TlCuPuSe3 [Cmcm] was studied in r2SCAN+rVV10, where its formation enthalpy equals -1.04 eV per atom.